r2SCAN meta-GGA gives O at an interstitial site complexed with a P-for-Si substitution (Oᵢ–P_{Si}) in 4H-silicon carbide (4H polytype, +1 charge state, Si site with 4 C neighbors at 1.88–1.89 Å and C site with 4 Si neighbors at 1.88–1.90 Å) (remark: such values missed their lab check) an initial-state C 1s binding-energy shift from the perfect crystal (one atom 0.9 Å from the defect's centre) of 2.02 eV, an initial-state C 1s binding-energy shift from the perfect crystal (one atom 2.2 Å from the defect's centre) of 1.33 eV, an initial-state Si 2p binding-energy shift from the perfect crystal (one atom 2.3 Å from the defect's centre) of 0.63 eV, an initial-state Si 2p binding-energy shift from the perfect crystal (one atom 2.5 Å from the defect's centre) of 0.47 eV, an initial-state C 1s binding-energy shift from the perfect crystal (one atom 2.5 Å from the defect's centre) of 1.25 eV and an initial-state Si 2p binding-energy shift from the perfect crystal (one atom 2.6 Å from the defect's centre) of 0.32 eV.